{"formula": "La₂AgGa₃", "sg": "P3m1", "case": "at p = 1.5 GPa", "xc": "DFT-r2SCAN", "volume [Å³ per atom]": 23}
{"formula": "Cu3N", "sg": "Pm-3m", "case": "+0.8% biaxial strain in the (110) plane", "xc": "DFT-HSE06", "lowest optical phonon at the zone centre (negative if imaginary) [cm⁻¹]": 103.8}
{"formula": "InGa₃Sb₃As", "sg": "Pmm2", "case": "under uniaxial strain of +1.5% in the [100] direction, other dimensions fixed", "xc": "DFT-PBEsol", "energy relative to the unstrained cell [meV/atom]": 1.803, "uniaxial stress, positive in tension [GPa]": 1.296}
{"formula": "Sn₂PbS₂I₂", "sg": "C2/m", "xc": "DFT-PBEsol", "energy of formation [eV per atom]": -0.6}
{"formula": "NbSiC", "sg": "P4/nmm", "xc": "WC", "remark": "doubtful: it includes the strain energy of another functional's geometry", "energy of formation [eV per atom]": -0.2}
{"formula": "InZn₅", "sg": "P4/mmm", "xc": "DFT-PBEsol", "volume [Å³ per atom]": 16}
{"formula": "TaIn₂", "sg": "P4/mmm", "xc": "r2SCAN+SOC", "density of states within about 0.4 eV of the Fermi level [states/eV per atom]": 0.388}
{"formula": "arsenopyrite-type IrN₂", "case": "+1.2% [010] uniaxial strain", "xc": "DFT-HSE06", "remark": "without LO-TO splitting", "top optical phonon [cm⁻¹]": 965}
{"formula": "VPtGe", "sg": "P21/m", "xc": "DFT-PBEsol", "bulk modulus [GPa]": 206}
{"formula": "Zn₄SSeTe₂", "sg": "I4̄2m", "xc": "DFT (LDA)", "hole mass (harmonic mean over directions) [m_e]": 0.206, "shear modulus (Hill average) [GPa]": 29.39, "Young's modulus (Hill average) [GPa]": 76.62, "elastic constant C11 [GPa]": 90.74, "elastic constant C12 [GPa]": 52.81, "elastic constant C13 [GPa]": 52.17}
{"formula": "NO₂", "sg": "Im3̄", "case": "at p = 3 GPa", "xc": "GLLB-SC", "calculated band gap [eV]": 4.5}
{"formula": "Mn₄Pd₃Cu", "sg": "P4/mmm", "xc": "HISS", "remark": "not the ground state", "volume [Å³ per atom]": 16}
{"formula": "InGa₂PSb₂", "sg": "Cm", "xc": "DFT (LDA)", "density of states within about 0.4 eV of the Fermi level [states/eV per atom]": 0.101}
{"formula": "CdHg₃Te₂Se₂", "sg": "C2", "xc": "HISS", "mean electron mass [electron masses]": 0.04}
{"formula": "SnSiO4", "sg": "Cmmm", "case": "+2% biaxial strain in the (010) plane", "xc": "OFR2", "calculated band gap [eV]": 1.7}
{"formula": "Sn₃C", "sg": "R3̄m", "xc": "BEEF-vdW", "calculated band gap [eV]": 0.0}